Formula; System; Method; Remark; Soft-mode frequency along a [cm-1]; Soft-mode frequency along b [cm-1]; Soft-mode frequency along c [cm-1]; Soft-mode share of the ionic permittivity along a; Soft-mode share of the ionic permittivity along b; Soft-mode share of the ionic permittivity along c
Zn-doped rutile TiO2 with 1 Zn replacing Ti and 1 O vacancy per 16 formula units; lowest arrangement found, stress-free, space group Cm, the ideal rutile cell's axes a ≤ b; r2SCAN+rVV10; "this method missed its lab check; the cell is polar, so this may be a frozen ferroelectric's response; undoped rutile TiO2 comes out much too soft"; 48; 48; 48; 0.38; 0.38; 0.32
perovskite SrTiO3; (111) film at +1% biaxial strain, space group P1, pseudocubic axes a ≤ b ≤ c; GGA-PBEsol; "the same calculation in r2SCAN+rVV10 missed its lab check; functionals disagree on how polar it is; the cell is polar, so this may be a frozen ferroelectric's response; r2SCAN+rVV10 missed a lab check of how strain shifts anatase's soft mode; omits the quantum motion that keeps real SrTiO3 non-polar"; 29; 29; 29; 0.16; 0.19; 0.30
Sr5Ti4O13 member of the Ruddlesden-Popper homologous series; (001) film clamped to the lattice of SrRuO3, space group C2/c, the ideal Ruddlesden-Popper cell's axes a ≤ b; DFT-LDA; "the same calculation in r2SCAN+rVV10 missed its lab check; functionals disagree on whether it's polar; r2SCAN+rVV10 missed a lab check of how strain shifts anatase's soft mode"; 48; 48; 175; 0.37; 0.37; 0.13
perovskite BaTiO3 with 4 Ti replaced by Sn in a supercell of 8 formula units; one quasi-random cell, stress-free, space group Cc, pseudocubic axes a ≤ b ≤ c; GGA-PBEsol; "the same calculation in r2SCAN+rVV10 missed its lab check; the cell is polar, so this may be a frozen ferroelectric's response"; 95; 208; 208; 0.11; 0.13; 0.13